Calculated properties

Ag₃AuSe₂ in R32, no. 155, Zn atom occupying an Au lattice site (Zn_Au), site fraction 1/4 by PET-MAD-S 1.6 (machine-learned potential) -> substitution energy -0.20 eV
MgLaPd₂Ge₂, film with its surfaces parallel to the (101̄0) planes, film thickness ~8 Å, plane indexed on the ordered lattice, Ag replacing the outermost Pd atoms by HISS+SOC -> theoretical band gap 0.00 eV
Mg₂Y₃Au₃In in Cm, no. 8, Hg atom occupying an Au lattice site (Hg_Au) (next to 2 In, 4 Mg and 3 Y), site fraction 1/9 by HSE06 -> density of states within about 0.4 eV of the Fermi level 0.517 states/eV per atom
Co₂PdNi in P6̄m2, no. 187, (112̄0) surface plane, 7.7 Å slab by rMS-RPBEl -> magnetic moment 1.21 μB/atom